Ca₄OP₂(100) slab (I4/mmm), 4.5 Å thick film by PBEsol0 -> theoretical band gap 2.31 eV
O₈Si₃Sn (Cmmm), neutral native oxygen interstitial, 24-atom supercell by r2SCAN -> largest shift of a host atom 0.697 Å
Fe₂Si₂Y(100) slab (I4/mmm), 3.9 Å thick film by PBE (remark: doubtful) -> work function 4.32 eV
FeHSe₂(010) slab (Pnnm), 5.9 Å thick film by vdW-DF-C09 (remark: doubtful: it includes the strain energy of another functional's geometry) -> surface energy 0.64 J/m2
TiVO4 (P-421m), (100) surface, 4.6 Å film by PBE -> surface energy 0.60 J/m2
HfN₃TiZr (P3m1), neutral vacancy on the hafnium sublattice, 24-atom simulation cell, with respect to the elemental phases by LDA (remark: doubtful: it includes the strain energy of another functional's geometry) -> formation energy 3.93 eV
LuO₃Y(112̄0) slab (P3m1), 5.5 Å thick film by MACE-MPA-0 (machine-learned potential) -> surface energy 1.46 J/m2
Cd7HgSe6Te2 (Amm2), neutral Te-on-Cd antisite (site 4 of 4), 32-atom cell by PBEsol -> mean outward shift of the defect site's first shell of neighbours 0.165 Å, largest shift of a host atom 0.290 Å
Ge2SbAlS5 (P3m1), sheet, 1 layer by HSE06@PBE -> theoretical band gap 1.00 eV
Al3BN4 (P-43m) by revPBE -> formation energy -1.00 eV/atom
SSe₃Sn₂, atomically thin sheet by PBEsol (remark: doubtful) -> electron affinity 5.35 eV
LaNb₂O₈Y (C2) by PBEsol -> formation energy -3.24 eV/atom
C₂Si₅Sn(010) slab (Cm), 5.4 Å thick film by r2SCAN -> density of states within about 0.2 eV of the Fermi level 0.411 states/eV per atom
ruthenium diselenide(100) slab (Pnnm), 7.4 Å thick film by PBE -> work function 4.83 eV
Cr₂GeSe₆Si (R3), atomically thin sheet, layer number N = 1 by r2SCAN -> net magnetic moment 0.60 μB/atom
AgCd (R3̄m) by r2SCAN+rVV10 -> density of states within about 0.4 eV of the Fermi level 0.254 states/eV per atom
InGaAlAs3, (100) film, about 8 Å thick ({100} on the underlying tetragonal axes) by r2SCAN+D3(BJ) -> electron affinity 4.01 eV
LaMnSi(100) slab (P4/nmm), 8.0 Å thick film by PBE -> surface energy 1.18 J/m2
AsS₆Se₅Ta₆ (Cm), pair in the far arrangement by LDA -> density of states within about 0.4 eV of the Fermi level 0.675 states/eV per atom
Ba₂Pt₃Sb₃Sr (R32) by PBEsol -> density of states within about 0.4 eV of the Fermi level 0.549 states/eV per atom, shear modulus (Hill average) 23.05 GPa, Young's modulus (Hill average) 61.92 GPa, highest zone-centre vibration of the computed cell 194.8 cm⁻¹, energy of mixing from BaPtSb and SrPtSb in the P-6m2 structure 10.22 meV/atom, Poisson's ratio (Hill average) 0.343
zinc-blende GeSi, gallium-for-silicon substitution, with 6.25% gallium by PBE -> theoretical gap between filled and empty levels 0.000 eV
marcasite FeS2 (Pnnm), (010) surface, 10.8 Å film by HSE06 (remark: doubtful) -> theoretical band gap 1.38 eV
bismuth scandate (R3c) by PBEsol -> formation energy -2.43 eV/atom
Ge₂NiTi(100) slab (Pmn2₁), 7.8 Å thick film by PBEsol -> work function 4.37 eV